First-principles data

[hybrid DFT (HSE06)] MgO, lithium–lithium defect pair (Li_Mg–Li_Mg), q = -1, S = 1/2, approximately C_2v symmetry (remark: HSE06, which gave the structure, may spread the hole too far): total lithium spin population = 0.00 electrons, total magnesium spin population = -0.01 electrons, total oxygen spin population = 1.02 electrons
[transition-state theory on r2SCAN+rVV10] otherwise clean AlSb(110) surface, reaction C2H5* + H* → C2H6(g) (recombinative desorption) at two bonded surface atoms (Al-C2H5 and Sb-H), 1.61 nm² simulation cell (remark: this method missed its lab check on barriers): log10(k/s⁻¹) at 400 °C = 4.6, log10(k/s⁻¹) at 550 °C = 6.1, log10(k/s⁻¹) at 700 °C = 7.1
[LAK on r2SCAN geometries] amorphous In-Ga oxide (In:Ga = 1:1), In atom (bonded to 5 O and 1 H; to 5 O without the defect; 1.91 Å from the defect) at interstitial H (charge -1; as H on metal; nearest metals Ga at 1.7 Å, In at 1.9 Å, Ga at 2.9 Å, Ga at 3.0 Å and In at 3.5 Å) (remark: such values missed their lab check, which had only other elements; a learned potential made the glass; usually not the lowest form at this charge): QCC C_Q for In-115 = -63 MHz
[transition-state theory on r2SCAN+rVV10] HfO₂(1̄11) (monoclinic, chlorinated surface, 9.2 Cl/nm²), ligand transfer Cl* + Ga(CH3)3 → CH3* + GaCl(CH3)2, which hands CH3 to a top Hf atom (originally bonded to 4 O and 3 Cl), in-plane supercell area: 1.31 nm2 (remark: this method missed its lab check on barriers; a lower path may exist; includes the strain of a crowded layer; the saddle may be that of another motion): log10 of the reaction rate per free site (s⁻¹) from the gas at 1 Torr and 150 °C = -14.8, log10 of the reaction rate per free site (s⁻¹) from the gas at 1 Torr and 250 °C = -12.3, log10 of the reaction rate per free site (s⁻¹) from the gas at 1 Torr and 350 °C = -10.6, base-10 logarithm of the forward rate constant in s⁻¹ at 150 °C, with the adsorbed state as the initial state = -8.1, base-10 logarithm of the forward rate constant in s⁻¹ at 250 °C, with the adsorbed state as the initial state = -4.6, base-10 logarithm of the forward rate constant in s⁻¹ at 350 °C, with the adsorbed state as the initial state = -2.2
[r2SCAN+rVV10] freestanding Hf₀.₅Zr₀.₅O₂ membrane with (011) faces and 8 cation layers, derived from the monoclinic P21/c polymorph, 3 HF adsorbed on each side of the slab per 38 Å² cell, alternating Hf and Zr cation planes (remark: not checked against measurements; sensitive to the arrangement of H): average bond length in cation layer 1 from the surface with the higher vacuum level = 2.104 Å, average bond length in cation layer 2 from the surface with the higher vacuum level = 2.120 Å, average bond length in cation layer 3 from the surface with the higher vacuum level = 2.130 Å, average bond length in cation layer 4 from the surface with the higher vacuum level = 2.128 Å, average bond length in cation layer 5 from the surface with the higher vacuum level = 2.127 Å, average bond length in cation layer 6 from the surface with the higher vacuum level = 2.130 Å
[DFT (r2SCAN)] amorphous indium-zinc oxide (2:1 In:Zn), In atom (bonded to 5 O; 3.99 Å from the defect) at interstitial H (charge +1; as a hydroxyl; nearest metals Zn at 2.4 Å, In at 2.5 Å, In at 2.6 Å, In at 2.7 Å and Zn at 2.8 Å) (remark: such values missed their lab check, which had only other elements; a learned potential made the glass; the sign means little, as η is near 1): QCC C_Q for In-115 = 152 MHz, quadrupolar asymmetry parameter ηQ = 0.99
[harmonic transition-state theory on optB88-vdW//rev-vdW-DF2] the reaction Ir(CH2CHCH2)2* + H* → Ir(CH2CHCH2)* + CH3CHCH2* on Ir(100) (remark: the same calculation in rev-vdW-DF2 missed its lab check on barriers; only an estimate, as no saddle converged): log10 of the forward rate constant in s⁻¹ at 200 °C, per site at unit coverages = -2.0, log10 of the forward rate constant in s⁻¹ at 300 °C, per site at unit coverages = 0.7, log10 of the forward rate constant in s⁻¹ at 400 °C, per site at unit coverages = 2.5, log₁₀(k_−1/s⁻¹), reverse step, per site with θ = 1 for each reacting adsorbate, T = 300 °C = 3.4
[rev-vdW-DF2 with HSE06 band edges] ordered Mg₀.₂₅Zn₀.₇₅Se [P4̄3m], oxygen interstitial (Oᵢ), ordered compound, μi set to the pure elements (remark: a lower state may be missing; not checked against measurements): formation energy (EF = Eg/2) = -0.46 eV, most stable charge state with the Fermi level at midgap = 0.00 e